Q: What does derived from a search for surface states (r2SCAN) give for strontium carbide-II (remark: may differ on a face or cut of like energy)?
A: The semi-local surface gap normalised to the bulk value, E$_{g}$,surf/E$_{g}$,bulk is 89 %.

Q: What does derived from a search for surface states (r2SCAN) give for ZnAl$_{4}$As$_{4}$Te in Cmc2$_{1}$?
A: The semi-local surface gap normalised to the bulk value, E$_{g}$,surf/E$_{g}$,bulk is 85 %.

Q: What does derived from a search for surface states (r2SCAN) give for CaBePH in P4/nmm?
A: The semi-local surface gap normalised to the bulk value, E$_{g}$,surf/E$_{g}$,bulk is 93 %.

Task: estimate the derived from a search for surface states (r2SCAN+rVV10) result for MgInPSe in Pmn2$_{1}$.
Answer: semi-local surface gap normalised to the bulk value, E$_{g}$,surf/E$_{g}$,bulk 98 %

Task: estimate the derived from a search for surface states (r2SCAN+rVV10) result for AgMgBeAlTe$_{4}$ in I$\bar{4}$.
Answer: semi-local surface gap normalised to the bulk value, E$_{g}$,surf/E$_{g}$,bulk 77 %

Q: What does derived from a search for surface states (r2SCAN) give for BeGeN$_{2}$ in Pbam?
A: The semi-local surface gap normalised to the bulk value, E$_{g}$,surf/E$_{g}$,bulk is 99 %.

Q: What does derived from a search for surface states (r2SCAN+rVV10) give for MgZn$_{2}$Be$_{3}$Te$_{6}$ in C2 (remark: may differ on a face or cut of like energy)?
A: The semi-local surface gap normalised to the bulk value, E$_{g}$,surf/E$_{g}$,bulk is 91 %.

Q: What does derived from a search for surface states (r2SCAN) give for ZnBeGe$_{2}$N$_{4}$ in Pmn2$_{1}$?
A: The semi-local surface gap normalised to the bulk value, E$_{g}$,surf/E$_{g}$,bulk is 95 %.